DFT results

- Sc₂OsRh in Fm3̄m, no. 225: DFT-r2SCAN interband ε2 (0.5 eV) 14, interband ε2 (0.75 eV) 6.8, interband ε2 (1 eV) 17, interband ε2 (1.25 eV) 15, interband ε2 (1.5 eV) 18, interband ε2 (2 eV) 9.2
- In₃(BF₄)₂ in R3̄m, no. 166: DFT-r2SCAN interband ε2 (3 eV) 2.7, interband ε2 (5 eV) 0.80
- Li₄Cu₂GaGe in P4̄m2, no. 115: DFT-r2SCAN interband ε2 (3 eV) 1.8, interband ε2 (5 eV) 8.0
- Y₂MgPt₃Ge₄ in P4̄m2, no. 115: DFT-r2SCAN interband ε2 (3 eV) 12, interband ε2 (5 eV) 8.3
- Ag₂Zn₃ in Immm, no. 71: DFT-r2SCAN interband ε2 (0.5 eV) 93, interband ε2 (0.75 eV) 49, interband ε2 (1 eV) 32, interband ε2 (1.25 eV) 15, interband ε2 (1.5 eV) 9.4, interband ε2 (2 eV) 12
- MnRhIr2 in I4/mmm: DFT-r2SCAN interband ε2 (0.5 eV) 122, interband ε2 (0.75 eV) 72, interband ε2 (1 eV) 65, interband ε2 (1.25 eV) 49, interband ε2 (1.5 eV) 48, interband ε2 (2 eV) 35
- Nb₅Mo₄Zn in P4/mmm, no. 123: DFT-r2SCAN interband ε2 (3 eV) 21, interband ε2 (5 eV) 18
- LaY2In in P4/mmm: DFT-r2SCAN interband ε2 (3 eV) 12, interband ε2 (5 eV) 4.4
- Zr2AlGe3 in Amm2: DFT-r2SCAN interband ε2 (0.5 eV) 33, interband ε2 (0.75 eV) 31, interband ε2 (1 eV) 30, interband ε2 (1.25 eV) 24, interband ε2 (1.5 eV) 23, interband ε2 (2 eV) 22
- HfTiZnC in R3m, no. 160: DFT-r2SCAN interband ε2 (3 eV) 15, interband ε2 (5 eV) 12
- Nb2Ru5B2Sb in P4/mbm: DFT-r2SCAN interband ε2 (3 eV) 25, interband ε2 (5 eV) 14
- LaIrGa in P6̄2m, no. 189: DFT-r2SCAN interband ε2 (3 eV) 15, interband ε2 (5 eV) 11
- TaPd2 in Immm: DFT-r2SCAN interband ε2 (0.5 eV) 26, interband ε2 (0.75 eV) 24, interband ε2 (1 eV) 21, interband ε2 (1.25 eV) 21, interband ε2 (1.5 eV) 20, interband ε2 (2 eV) 18
- YMg₄Pt in Pmma, no. 51: DFT-r2SCAN interband ε2 (3 eV) 7.7, interband ε2 (5 eV) 4.6
- TiSnS₂ in P3m1, no. 156: r2SCAN+rVV10 interband ε2 (3 eV) 6.9, interband ε2 (5 eV) 9.5
- TiNbV in P4/nmm, no. 129: DFT-r2SCAN interband ε2 (0.5 eV) 108, interband ε2 (0.75 eV) 70, interband ε2 (1 eV) 52, interband ε2 (1.25 eV) 43, interband ε2 (1.5 eV) 30, interband ε2 (2 eV) 22